Computed values

Q: What does DFT (r2SCAN) give for orthorhombic HfEuS₃ [Pnma]?
A: The bulk modulus is 78 GPa.

Task: estimate the DFT (r2SCAN) result for trigonal IrScBaO₆ [P312].
Answer: bulk modulus 84 GPa

Q: What does DFT (r2SCAN) give for Ti2PdSi2 [P4/mbm]?
A: The bulk modulus is 168 GPa.

Q: What does DFT (r2SCAN) give for tetragonal InAgPt₂ [P4/mmm]?
A: The bulk modulus is 174 GPa.

Q: What does DFT (r2SCAN) give for cubic AlCr₄Mo [F-43m]?
A: The bulk modulus is 240 GPa.

Task: estimate the DFT (r2SCAN) result for YPt3Zn2 [P63/mmc].
Answer: bulk modulus 148 GPa

Task: estimate the DFT (r2SCAN) result for Ti3Sn [Cmcm].
Answer: bulk modulus 117 GPa

Task: estimate the DFT (r2SCAN) result for hexagonal Zn₆ZrSc₂ [P6/mmm].
Answer: bulk modulus 95 GPa

Task: estimate the DFT (r2SCAN) result for orthorhombic In₂Sc₃Y₃ [Pmmm].
Answer: bulk modulus 55 GPa

Task: estimate the DFT (r2SCAN) result for tetragonal InRh₅Sc₄ [P4/mmm].
Answer: bulk modulus 155 GPa

Q: What does r2SCAN+rVV10 give for monoclinic TaTiSe₄ [P2/m]?
A: The bulk modulus is 39 GPa.

Q: What does DFT (r2SCAN) give for orthorhombic Pt₂IrV₃ [Imma]?
A: The bulk modulus is 237 GPa.

Task: estimate the DFT (r2SCAN) result for tetragonal Ni₅SiB [P4/mmm].
Answer: bulk modulus 243 GPa

Task: estimate the r2SCAN+rVV10 result for Ca3P2 [Ia-3].
Answer: bulk modulus 44 GPa

Task: estimate the DFT (r2SCAN) result for tetragonal InFeHf₂ [P4/mmm].
Answer: bulk modulus 120 GPa

Q: What does DFT (r2SCAN) give for Rb2Bi2(SeO3)3F2 [Cm]?
A: The bulk modulus is 40 GPa.